1. triclinic C13H10F2N2O3 [P-1, #2]: r²SCAN+rVV10 cell volume per atom 9.7 Å³ per atom
2. rhombohedral Mg2PdSi [R3m, #160]: r2SCAN cell volume per atom 17.6 Å³ per atom
3. orthorhombic RhPdPt14 [Amm2, #38]: r2SCAN cell volume per atom 15.3 Å³ per atom
4. Ca2SiS4 [P21/m]: r2SCAN cell volume per atom 22.3 Å³ per atom
5. monoclinic Ac2GeF8 [C2, #5]: r2SCAN cell volume per atom 15.3 Å³ per atom
6. orthorhombic FeIr [Pnma, #62]: r2SCAN cell volume per atom 13.2 Å³ per atom
7. Ni5Cu2Zn2 [P-1]: r2SCAN cell volume per atom 11.2 Å³ per atom
8. cubic Cs2RbCoCl6 [Fm-3m, #225]: r²SCAN+U+rVV10 cell volume per atom 29.6 Å³ per atom
9. Ca2Ag4Ga5 [Immm]: r2SCAN cell volume per atom 20.0 Å³ per atom
10. hexagonal Hf4GeC2S [P-6m2, #187]: r2SCAN cell volume per atom 15.4 Å³ per atom
11. tetragonal CePdSb2 [P4/nmm, #129]: r2SCAN cell volume per atom 24.9 Å³ per atom
12. tetragonal Mn2NiPtN [P4/mmm, #123]: r2SCAN cell volume per atom 11.8 Å³ per atom